DFT results

Formula  Space group  System  Functional  Remark  Surface energy σ [J m-2]
(100)-oriented orthorhombic Ti2Ni2GeSi surface  Pmn21  5.5 Å thin film  SevenNet-l3i5 (machine-learned potential)  -  1.9
(110)-oriented rutile germanium(IV) oxide surface  P42/mnm  15.9 Å thin film  PBEsol  doubtful: it includes the strain energy of another functional's geometry  1.2